{"formula": "RuH2(PF3)4/Ru(0001) adsorption system", "xc": "optB88-vdW//rev-vdW-DF2", "remark": "the same calculation in rev-vdW-DF2 missed its lab check; an adsorbed state has a lower form, perhaps behind a barrier; some starts fell apart, so it may be short-lived", "binding energy to the surface (negative if bound) [eV]": -0.89, "formation energy taking Ru(s), HF(g), PH3(g) and H2(g) as the reference states [eV]": -9.15}
{"formula": "alpha-aluminum fluoride", "case": "O interstitial (O_i), each chemical potential set to the energy per atom of the pure element", "xc": "HSE06", "remark": "a lower state may be missing; not checked against measurements", "defect formation energy E^f for a mid-gap Fermi level [eV]": 3.21, "defect charge state q (E_F at midgap) [e]": 0.00, "E_f(q = +1, E_F = E_VBM) [eV]": 1.21, "E_f(q = 0, E_F = E_VBM) [eV]": 3.21, "E_f(q = -1, E_F = E_VBM) [eV]": 9.44}
{"formula": "V_O with 2 N substituted for 2 adjacent O near the amorphous SiO2/amorphous InGaZnO4 interface (model 2)", "case": "1.2 angstroms inside the InGaZnO4 (amorphous) from interface 1", "xc": "HSE06", "remark": "one site in one model", "total spin magnetic moment (q = +2) [Bohr magnetons]": 2, "largest atomic Hirshfeld spin population, on N, charge state +2 [Bohr magnetons]": 0.82}
{"formula": "reaction RhCp(CO)2* → RhCp(CO)* + CO* on Rh(111) precovered with 5.7 NH per nm²", "case": "in-plane cell area 1.57 nm²", "xc": "rev-vdW-DF2", "breaking Rh-C bond distance at the TS [Å]": 2.66, "imaginary frequency of the transition state (magnitude, rigid slab) [cm^-1]": 139, "net adsorbate charge at the transition state from Bader analysis [e]": -0.32, "zero-point energy correction to the forward activation energy [eV]": -0.02}
{"formula": "ScRuSi", "sg": "Pnma", "case": "averaged over orientations, single crystal with fully diffuse surfaces", "xc": "PBEsol + a Boltzmann size-effect model", "remark": "not checked against measurements; its bulk resistivity comes from a calculation that missed its lab check", "295 K resistivity of a 5 nm-thick film [μΩ cm]": 90.7, "295 K resistivity of a 10 nm-thick film [μΩ cm]": 82.6, "295 K resistivity of a 20 nm-thick film [μΩ cm]": 78.8, "295 K resistivity of a 50 nm-thick film [μΩ cm]": 76.7}
{"formula": "Cu occupying a single Si vacancy 2.6 Å below the MnP-type RhSi(011) surface with Si termination", "case": "axes chosen so that b < a < c", "xc": "r2SCAN+rVV10 on rescaled rev-vdW-DF2 geometries", "remark": "the same calculation in rev-vdW-DF2 missed its lab check on pure metals", "E_sub (Cu replacing Si, solid Cu and Si as references) [eV]": 2.68, "ΔE_seg (this site minus the equivalent site at 4.2 Å depth) [eV]": 0.09}
{"formula": "Ir(111) surface carrying 1.3 adsorbed bromine atoms per nm², with no termination before adsorption", "case": "removal of one surface atom as Ir(g), surface area of 0.76 nm² per cell", "xc": "rev-vdW-DF2//r2SCAN+rVV10", "remark": "not checked against measurements; an upper bound", "energy cost of removal at the easiest site found, with any ligands abstracted from the surface [eV]": 8.97}
{"formula": "antiparallel bilayer of PtS2 on H-MoTe2 sliding from AbA BaC to AbA CbA stacking", "case": "registry given bottom first, anions in caps, strained to a shared lattice constant a", "xc": "LDA", "remark": "not checked against measurements", "maximum interlayer shear stress for sliding out of AbA BaC stacking [MPa]": 652}
{"formula": "amorphous TiO2 with 4.1×10¹⁴ OH/cm²", "case": "reaction [C6H6N]* + MoO2Cl2 → Cl* + [C6H6N]MoO2Cl at a full inhibitor layer of aniline (bound by aniline + OH* → C6H6N* + H2O; 2.7 per nm²), cell footprint 1.46 nm², gas pressure set to 10 Pa", "xc": "transition-state theory on rev-vdW-DF2//r2SCAN+rVV10", "remark": "not checked against measurements; an unconfirmed saddle; one patch of a glass that a learned potential made; with estimated vibrations", "base-10 logarithm of the unimolecular rate constant from the adsorbed state in s⁻¹ at 400 °C": 6.5}
{"formula": "Zr5Pt3", "sg": "No. 193", "case": "r2SCAN-optimized geometry", "xc": "r2SCAN + Boltzmann transport with a constant mean free path", "remark": "not checked against measurements", "transverse ordinary magnetoresistance Δρ/ρ_0 (three-axis mean, B × mean free path = 100 T·nm) [%]": 4.7, "transverse ordinary magnetoresistance Δρ/ρ_0 (three-axis mean, B × mean free path = 1000 T·nm) [%]": 82, "orbital Δρ_∥/ρ_0 averaged over three axes at Bℓ = 100 T·nm [%]": 2.2, "orbital Δρ_∥/ρ_0 averaged over three axes at Bℓ = 1000 T·nm [%]": 23}
{"formula": "InGaZnO4 in the amorphous state", "case": "In atom (bonded to 5 O; 3.59 Å from the defect) at interstitial H (charge -1; as H on metal; nearest metals Zn at 1.7 Å, In at 1.9 Å, Zn at 2.6 Å, Zn at 3.4 Å and Ga at 3.4 Å)", "xc": "HSE06 on r2SCAN geometries", "remark": "such values missed their lab check, which had only other elements; a learned potential made the glass; usually not the lowest form at this charge", "nuclear quadrupole interaction constant C_Q(¹¹⁵In) [MHz]": 122}
{"formula": "gaseous RhCp(chd)⁺", "case": "doublet, cation of: (1,3-cyclohexadiene)(cyclopentadienyl)rhodium", "xc": "ωB97X-D3(BJ)", "ZPVE [eV]": 5.768}